Computed values

Within ωB97M-V/SMD//B3LYP-D4, the aqueous cleavage of the Si-N bond of Si(CH3)(OH)2-NHSiH3 (a cluster model of SiCN) by H2F3⁻ (3 further explicit waters, etchant at 1 mol/L, associative path) (remark: this method missed its lab check; the change with temperature is unreliable; ωB97M-V's Si-N barriers are far below those from measured etch rates) is found to have a Gibbs energy of activation at 80 °C taken as the largest increase from the reactants or any preceding minimum of 63.2 kJ mol⁻¹ and a per-bond log10 TST rate (rate in s⁻¹) for 1 M etchant at T = 80 °C of 3.5. A pair made of a Se-site vacancy and a N atom occupying a Se lattice site (VSe–NSe) in zinc-blende ZnSe (F4̄3m) (charge -1, atom: N with 4 Zn at 1.91 to 1.98 Å, part of the defect) was studied in r²SCAN ΔSCF (remark: such values missed their lab check), where its N 1s core-level binding energy shift relative to substitutional N on the Se site in charge state -1 equals 0.15 eV, its initial-state component of the N 1s XPS chemical shift, referenced to nitrogen substituting for selenium in the -1 charge state equals 0.14 eV and its final-state contribution to the N 1s core-level shift relative to N on the Se site in charge state -1 equals 0.01 eV. H₂ on Si-terminated tetragonal WSi₂(112) at an initial Si adatom coverage of 12.1 × 10¹⁴ cm⁻² (1.24 nm² of surface per periodic cell) was studied in rev-vdW-DF2 (remark: this method missed its lab check on clean surfaces), where its surface binding energy of the adsorbate, Eb (negative if bound) equals -0.07 eV and its ΔΔE_ads vs. clean surface (positive = weaker binding) equals -0.01 eV. Within r²SCAN ΔSCF on r²SCAN+rVV10 geometries, a Cl atom (bonded to Al of the surface) of the adsorbed product of the step AlCl3 → AlCl2* + Cl* on pristine Al(111) (surface concentration Γ = 0.91 nm⁻²) (remark: not checked against measurements; the product may have lower forms) is found to have a BE(Cl 2p3/2) + Φ(adsorbate-free surface) − BE(Cl 2p3/2, Cl bonded to Al in AlCl₃ gas) of -4.31 eV, a Cl 2p3/2 BE shift, initial-state part (adsorbate-free surface WF added, reference: Cl bonded to Al in gas-phase AlCl₃) of -1.56 eV and a Cl 2p3/2 BE shift due to final-state effects, referenced to Cl bound to Al in AlCl₃ vapor (WF of the adsorbate-free surface added to the BE) of -2.75 eV. Within B3LYP-D4/C-PCM, the fourth transition state in the aqueous cleavage of the Si-N bond of Si(NH2)F2-NHSiH3 (a cluster model of silicon nitride) by H3PO4 with H3O⁺ (3 further explicit waters, etchant at 1 mol/L, its parts already together, associative path; at this point: H transfer) is found to have a Si–N distance to the leaving group of 1.942 Å and an unsigned wavenumber of the imaginary mode of 228 cm⁻¹. thermal NiCp2/H₂ ALD of Ni on Ni(111) (doses: 10 Pa for 2 s then 100 Pa for 10 s, with 5 s purges) was studied in a mean-field microkinetic model on RPBE//rev-vdW-DF2 (worse than guessing on published processes) (remark: this model missed its lab check; the model has no sink for the precursor's carbon, so any that stays limits growth; no growth of Ni; that may be false, as this functional puts deposition too far uphill), where its net Ni GPC at 100 °C equals 0.00 atoms/nm², its net Ni GPC at 200 °C equals 0.00 atoms/nm², its net Ni GPC at 300 °C equals 0.00 atoms/nm² and its net Ni GPC at 400 °C equals 0.00 atoms/nm². A Ga atom (bonded to 4 O; 2.96 Å from the defect) at an O vacancy holding one H (charge +1; as H on metal; the missing O was bonded to 3 Ga; nearest metals Ga at 1.7 Å, Ga at 2.1 Å, Ga at 3.0 Å, Ga at 3.0 Å and Zn at 3.1 Å) in a-Ga-Zn-O (cation ratio Ga:Zn = 2:1) was studied in HSE06 on r²SCAN geometries (remark: such values missed their lab check; a learned potential made the glass), where its ⁷¹Ga quadrupolar coupling constant C_Q equals 27.3 MHz. Within r2SCAN meta-GGA, an interstitial C atom (Cᵢ) in MoP (P6̄m2) (alternative low-energy site, C coordinated by 1 P and 3 Mo, 0.95 Å from the nearest ideal P position, with host P displaced off-lattice) (remark: not checked against measurements) is found to have an energy above the r2SCAN ground-state configuration (C coordinated by 3 Mo and 6 P, ZPE not included) of 0.02 eV.